Computed values

formula, space group, case, functional, remark, result, observed
Ca3Au3PSb2, P-6, "substitutional S impurity at the Sb site (next to 6 Au and 3 Ca), 25% S", LDA, -, mean density of states in a window of roughly ±0.4 eV centred on E_F 0.185 states/eV per atom, -
cadmium aluminum hafnium oxide CdAl2HfO6, P-3m1, "(11-20) facet, 6.8 Å film", HSE06@PBE, -, calculated band gap E_g 3.74 eV, -
hcp cobalt metal(10-10), P63/mmc, 10.8 Å film, EAM (force field), -, γ_surf 2.40 J m-2, "Co (β (HCP), P63/mmc): mean surface energy = 2.1 J/m²"
Sr2MgB2S6, C2/m, "neutral Sr vacancy, 33-atom cell, from the pure elements", PET-OMat-S+D3(BJ) (machine-learned potential), -, E_form 5.94 eV, -
CdSnPSb, R3m, "substitutional S impurity at the P site, 1 in 7", PBE+D3(BJ), doubtful: it includes the strain energy of another functional's geometry, substitution energy -1.02 eV, -
Al3P2As, Imm2, "(100) surface, 3.9 Å film", revPBE+D3(BJ), -, ionization energy 5.66 eV, -
L12 Fe3Pd(111), Pm-3m, 4.3 Å film, PBE, -, work function Φ 4.62 eV, -
Ca4PSbO, I4mm, "neutral vacancy on the O sublattice, 35-atom cell, from the pure elements", MACE-MPA-0 (machine-learned potential), -, E_form 6.76 eV, -
In4Se3S, P3m1, "neutral vacancy on the Se sublattice (site 1 of 3), 32-atom cell", PBE+D3(BJ), -, calculated widest gap in the density of states around E_F 0.467 eV; calculated gap between the highest occupied and lowest unoccupied levels 0.467 eV, -
VSiC2, P3m1, -, PET-MAD-S 1.6 (machine-learned potential), -, mean atomic volume 10.9 Å3/atom, -
tantalum vanadium molybdenum oxide TaV2MoO6, R3, -, vdW-DF, doubtful, net magnetization 0.30 Bohr magnetons per atom, -
hexagonal perovskite cesium magnesium trichloride, -, "neutral vacancy on the Cl sublattice, 30-atom cell", vdW-DF2, doubtful, net spin magnetic moment per cell 0.000 μB; maximum local spin moment 0.000 μB, -